Ti8Al4CO3 (space group P-3m1) was studied in r2SCAN, where its volume-normalized absorption cross section of a small nanosphere in water (400–700 nm) equals 16 μm²/μm³ and its volume-normalized absorption cross section of a small nanosphere in water (700–1350 nm) equals 4.8 μm²/μm³.
Within r2SCAN, AlGaCu6Sr2 (space group R-3m, no. 166) is found to have a first-neighbor distance r(Cu–Ga) of 2.35 Å, a first-neighbor distance r(Cu–Al) of 2.47 Å and a first-neighbor distance r(Sr–Cu) of 3.15 Å.
BiPd6Nb (space group P4/mmm, no. 123) was studied in r2SCAN, where its N_4d(E_F) of Nb in states/(eV·Nb atom) equals 1.22, its N_4d(E_F) of Pd in states/(eV·Pd atom) equals 0.37, its N_6s(E_F) of Bi in states/(eV·Bi atom) equals 0.050 and its N_6p(E_F) of Bi in states/(eV·Bi atom) equals 1.22.
Within r2SCAN, TaAlSi (space group Fdd2) is found to have an electronic density of states at the Fermi level N(E_F) of 0.29 per eV per atom.
In2Mg2LaCa (space group P-3m1, no. 164) was studied in r2SCAN, where its electric field gradient (EFG) V_zz at indium nuclei equals 12.5 ×10²¹ V/m², its In-site field-gradient asymmetry parameter equals 0.00, its In quadrupolar coupling constant C_Q (absolute value) equals 234 MHz and its highest ν_NQR(In) equals 39.0 MHz.
LiMnC2O6 (space group P-1, no. 2) was studied in r²SCAN+U, where its distance to the convex hull equals 0.0 meV/atom and its theoretical density equals 3.25 g cm⁻³.
PdTa2Ti (space group P4mm, no. 99) was studied in r2SCAN, where its computed band gap in the presence of spin-orbit coupling equals 0.00 eV.
Sc4CCl6 (space group Pbam) was studied in HSE06, where its computed band gap equals 0.00 eV.
AlSr3Na3P4 (space group P63mc, no. 186) was studied in r²SCAN+rVV10, where its cell volume per atom equals 25.3 Å³ per atom.
SnSrTeO6 (space group P-31c, no. 163) was studied in r²SCAN + spin-orbit coupling, where its valence-band spin splitting equals 0.00 meV, its k-linear spin-splitting coefficient of the valence band equals 0.00 eV Å, its conduction-band spin splitting equals 0.00 meV and its spin-splitting strength α in the conduction band equals 0.00 eV Å.
Within r2SCAN, AlAu2MgCa (space group I-4m2, no. 119) is found to have a mean atoms-in-molecules (AIM) basin volume for Ca of 14.8 Å^3, a mean atoms-in-molecules (AIM) basin volume for Mg of 6.2 Å^3, a mean atoms-in-molecules (AIM) basin volume for Au of 36.5 Å^3 and a mean atoms-in-molecules (AIM) basin volume for Al of 11.8 Å^3.
Rh2Pt9Au (space group P4/mmm) was studied in r2SCAN, where its Curie temperature equals 500 K, its T_MFA equals 740 K, its Curie–Weiss temperature equals 526 K and its magnon bandwidth equals 1080 meV.
C8H6CaO5 (space group P21/c, no. 14) was studied in r²SCAN+rVV10, where its in-plane electron mass equals 14 m0, its density of states effective mass for electrons equals 11 m0, its N_c at 300 K equals 9.8e+20 per cm³, its CB1–CB2 separation equals 0.00 eV, its effective mass of a hole (m*_h) equals 17 m0 and its in-plane hole effective mass equals 24 m0.
Within r²SCAN+rVV10, C16H10F4O2S2 (space group C2/c, no. 15) is found to have a distance to the convex hull of 312 meV/atom, a cohesive energy per atom of 5.08 eV per atom and a theoretical density of 1.68 g cm⁻³.
Within r2SCAN, Rh4MgSc5 (space group P4/mmm, no. 123) is found to have an elastic stiffness constant C11 of 188 GPa, an elastic stiffness constant C12 of 80.3 GPa, an elastic stiffness constant C13 of 72.9 GPa, an elastic stiffness constant C33 of 121 GPa, an elastic stiffness constant C44 of 55.8 GPa and an elastic stiffness constant C66 of 43.5 GPa.
Within r2SCAN, Al9Fe2La (space group I41/amd, no. 141) is found to have an Al 3p orbital occupancy per atom of 2.2 and a mean energy of the filled aluminum 3p states measured from the Fermi level of -4.05 eV.
Within r2SCAN, Sn2ZnAu (space group R3m, no. 160) is found to have an electronic density of states at the Fermi level N(E_F) of 0.40 per eV per atom.
NiSbF (space group Pmn21) was studied in r2SCAN, where its ħω_p equals 1.66 eV, its √⟨v_F²⟩ equals 2.93 ×10⁵ m/s, its resistivity–mean free path product (ρλ) equals 59.1 ×10⁻¹⁶ Ω m², its minimum plasma frequency equals 0.69 eV, its Drude plasma energy (maximum over directions) equals 2.26 eV and its best-axis ρλ equals 34.6 ×10⁻¹⁶ Ω m².
Within r2SCAN, MoIr2Al8 (space group Immm) is found to have an elastic stiffness constant C44 of 124 GPa, an elastic stiffness constant C55 of 119 GPa and an elastic stiffness constant C66 of 89.1 GPa.
Within r2SCAN, ScNi9Sn2 (space group P4/mmm) is found to have a ħω_p of 2.56 eV, a √⟨v_F²⟩ of 2.29 ×10⁵ m/s, a resistivity–mean free path product (ρλ) of 20.8 ×10⁻¹⁶ Ω m², a minimum plasma frequency of 2.21 eV, a Drude plasma energy (maximum over directions) of 2.71 eV and a best-axis ρλ of 18.2 ×10⁻¹⁶ Ω m².
NaK2BAs2 (space group C2/m, no. 12) was studied in r²SCAN+rVV10, where its effective mass of electrons at an angle of 14° to the crystallographic a axis equals 0.69 m0, its electron effective mass along b equals 1.1 m0 and its m_e* at 14° from the ab-plane normal equals 1.9 m0.
C21H28N2O6 (space group P1, no. 1) was studied in r²SCAN+rVV10, where its formation energy from the elements equals -0.24 eV per atom.
Hf4CuS8 (space group F-43m, no. 216) was studied in r2SCAN (remark: metallic, and in good metals electrons carry most of the heat), where its B/G equals 1.99, its longitudinal sound velocity v_L equals 4.34 km s⁻¹, its transverse sound velocity equals 2.38 km s⁻¹, its Debye-averaged speed of sound equals 2.65 km s⁻¹, its T_D equals 285 K and its κ_min equals 0.66 W m-1 K-1.
Zn4Ir (space group I4/m, no. 87) was studied in r2SCAN, where its electric field gradient (EFG) V_zz at zinc nuclei equals 5.81 ×10²¹ V/m², its Zn-site field-gradient asymmetry parameter equals 0.84, its Zn quadrupolar coupling constant C_Q (absolute value) equals 17.1 MHz and its highest ν_NQR(Zn) equals 4.66 MHz.